## W(110) with adsorbed MoCl5 and no other surface species or termination layer, adsorbed without dissociation, 0.88/nm²
vdW-DF2 results
remark: at best metastable, as a reacted form is lower in r2SCAN+rVV10
closest bonding distance of adsorbate Mo to surface W: 2.69 Å